First-principles data

1. In4GaAs5 (space group Cm), neutral point defect Vac_{As} (site 5 of 5), supercell size: 30 atoms, reference: pure elements: SevenNet-0 (machine-learned potential) formation energy 1.45 eV